Computed values

La$_9$Ru$_4$In$_5$ [No. 139], substitutional zinc on the indium site (8-fold site), substituted fraction x = 1/10 by BEEF-vdW → density of states within about 0.4 eV of the Fermi energy 0.844 states/eV per atom
LaHg$_2$Zn [No. 225] by DFT-PBEsol → density of states within about 0.4 eV of the Fermi energy 0.412 states/eV per atom
Sc$_3$Hf$_2$ZrIr$_6$ [No. 65] by M11-L → density of states within about 0.4 eV of the Fermi energy 0.444 states/eV per atom
YRe$_4$Si$_2$ [No. 136], substitutional lead on the silicon site, substituted fraction x = 1/8 by rev-vdW-DF2 → density of states within about 0.4 eV of the Fermi energy 0.475 states/eV per atom
LaAg3Al2 [P6/mmm], Pb substituting for Al, 1 in 12 by DFT-r2SCAN → density of states within about 0.4 eV of the Fermi energy 0.539 states/eV per atom
TaMo$_3$C$_2$N$_2$ [No. 187], substitutional chlorine on the carbon site, substituted fraction x = 1/8 by DFT-HSE06 → density of states within about 0.4 eV of the Fermi energy 0.211 states/eV per atom
La$_2$Ir$_3$PdAl$_4$ [No. 115], neutral aluminum self-interstitial, 40-atom supercell by DFT-r2SCAN → density of states within about 0.4 eV of the Fermi energy 0.579 states/eV per atom
ordered Mg$_{0.5}$Zn$_{1.5}$RhSi [No. 156], neutral zinc monovacancy (next to 4 Rh, 3 Si and 4 Zn), 32-atom supercell by HSE12s → density of states within about 0.4 eV of the Fermi energy 0.263 states/eV per atom